With transition-state theory on optB88-vdW//r²SCAN+rVV10, we obtain for the reaction Ge2H6 → GeH3* + GeH3* on bare (100)-oriented Si surface reconstructed into a p(2×2) pattern of tilted dimers (1.18 nm² cell, gas at 10 Pa) (remark: r2SCAN+rVV10 missed its lab check on sticking probabilities; a lower path may exist; with estimated vibrations) a base-10 logarithm of the unimolecular rate constant from the adsorbed state in s⁻¹ at 250 °C of 7.3. With rev-vdW-DF2//r²SCAN+rVV10, we obtain for the reaction 1/2 F2(g) → F(surface) on initially bare W(110), after adsorbing 28.3 F per nm² (0.85 nm² cell) (remark: r2SCAN+rVV10 missed its lab check; a rebuilt layer, which a real surface needn't reach) an average reaction energy from zero to this coverage of -3.51 eV and a mean energy of reaction for raising the coverage from 21.2 per nm² to this value of -3.17 eV. Calculations on the gas-phase dissociative electron attachment e⁻ + Si(NHtBu) → Si + NHtBu⁻ with B2GP-PLYP-D3(BJ)//ωB97X-D3(BJ) (remark: not checked against measurements) yield a thermochemical threshold at 0 K of 3.46 eV. With r²SCAN+rVV10, we obtain for wurtzite Al0.67Sc0.33N with In on 8.33% of the cation sites (stress-free, one quasi-random Al28Sc16In4N48 cell) (remark: not checked against measurements) an a-axis lattice parameter of 3.293 Å and a c-axis lattice parameter of 5.071 Å. Calculations on the reaction Ru(PhEt)(chd)* → Ru(cyclo[CH2CHCHCHCHCH])(PhEt)* + H* on Ru(0001) precovered with 7.5 O per nm² (1.59 nm² cell, PhEt: ethylbenzene, chd: 1,3-cyclohexadiene) with harmonic transition-state theory on RPBE//rev-vdW-DF2 (remark: any barrier to entering the layer is left out; may be too fast, as any rise to the separated fragments isn't counted) yield a log10 of the reactive sticking probability at 300 °C, assuming no blocking by the layer of -13.8. With ωB97X-D3(BJ), we obtain for gaseous Rh(PMe3) (name: (trimethylphosphine)rhodium) a Hirshfeld partial charge on rhodium of -0.11 e, a Hirshfeld charge on the trimethylphosphine ligand of 0.11 e, a spin population (Hirshfeld) of the rhodium atom of 1.01 and a Hirshfeld spin population of coordinated trimethylphosphine of -0.01. With RPBE//rev-vdW-DF2, we obtain for SiCl2CH3* dissociation to SiClCH3* + Cl* at the (110) surface of molybdenum (remark: further bonds break past the saddle) an activation energy (Ea) relative to the adsorbed reactant state of 0.07 eV. With LAK on r²SCAN geometries, we obtain for an O atom (bonded to 1 In and 2 Ga; 3.75 Å from the defect) at interstitial H (charge +1; as a hydroxyl; nearest metals Zn at 2.5 Å, In at 2.6 Å, Zn at 2.6 Å, In at 2.8 Å and In at 3.0 Å) in a-InGaZnO4 (low density, 4.75 g/cc) (remark: such values missed their lab check; a learned potential made the glass) a nuclear quadrupole coupling constant C_Q of ¹⁷O of 4.02 MHz. With a collision-limit estimate on PBE0-D3(BJ), we obtain for the gas-phase reaction Os(CO)5 → Os(CO)4 + CO (remark: not checked against measurements) an upper-bound log10 k(p→∞) at 200 °C, with k in s⁻¹ of -3.2, an upper-bound log10 k(p→∞) at 300 °C, with k in s⁻¹ of 0.5 and an upper-bound log10 k(p→∞) at 400 °C, with k in s⁻¹ of 3.1. Calculations on polar orthorhombic (Pca21) ZrO2 (clamped to the polar phase's (111) plane at -3% biaxial strain, in its own lowest orientation) with HSE06 on r²SCAN+rVV10 geometries (remark: not checked against measurements) yield an energy relative to the polar orthorhombic Pca2_1 film of -0.7 meV per formula unit. Calculations on a shorted capacitor of polar (Pca21) ZrO2 (001) between Mo(110) electrodes (6 cation planes thick, bcc Mo strained to fit the film, abrupt single-domain model, polarization counted from cubic fluorite) with TASK on r²SCAN+rVV10 geometries (remark: the same calculation in HSE06 missed its lab check; the film is so thin that its interfaces distort its middle) yield a Schottky barrier for electrons ΦBn (P away from the contact) of 1.69 eV, an n-type SBH (polarization into the interface) of 1.59 eV, a Schottky barrier for holes ΦBp (P away from the contact) of 3.47 eV and a depth of the valence-band maximum below the electrode Fermi level (P toward the interface) of 3.57 eV. With r²SCAN+rVV10, we obtain for a 2-atom Al cluster on 4H-SiC(0001), with one H on each top Si atom (unreacted with the surface) (remark: this method missed its lab check) an energy of the heaped or upright form less the flat-lying form of 0.29 eV.